DFT results

[DFT-r2SCAN] AgCuCs2O2 (Fmmm): bulk elastic modulus = 26 GPa
[Stillinger-Weber (force field)] Cd3Hg2S5 (Imm2): bulk elastic modulus = 64 GPa
[DFT-PBEsol] FeIr3Zn2 (Cmmm): bulk elastic modulus = 248 GPa
[DFT-PBEsol] Co3Se4 (C2/m): bulk elastic modulus = 116 GPa
[Stillinger-Weber (force field)] Zn3Hg2Se3Te2 (Cm): bulk elastic modulus = 62 GPa
[PET-OMat-S (machine-learned potential)] In3AlAg4Se8 (C2): bulk elastic modulus = 45 GPa
[MACE-MPA-0 (machine-learned potential)] BiZrSc (P4/nmm): bulk elastic modulus = 71 GPa
[DFT-PBEsol] Ga9Zn3Sr (C2/m): bulk elastic modulus = 57 GPa
[HISS] BiSc2LiO6 (R3): bulk elastic modulus = 119 GPa
[MACE-MPA-0 (machine-learned potential)] Co2NiCu (I-4m2): bulk elastic modulus = 185 GPa
[PET-OMat-S+D3(BJ) (machine-learned potential)] Bi2STeI2 (Pm): bulk elastic modulus = 18 GPa
[PET-MAD-S 1.6 (machine-learned potential)] Ba6Mg6In4GaGe (P-62m): bulk elastic modulus = 28 GPa
[EAM (force field)] Cu3Pt (Fmmm): bulk elastic modulus = 161 GPa
[DFT-PBEsol] Zr6GeBi2 (P-62m): bulk elastic modulus = 116 GPa
[SevenNet-l3i5 (machine-learned potential)] HgTlInPbBr4 (Cm) (remark: doubtful: it relaxed to a cell whose proportions differ from the given one's by over 8%): bulk elastic modulus = 3 GPa
[PET-OMat-S (machine-learned potential)] MgCdZnSeS2 (C2): bulk elastic modulus = 54 GPa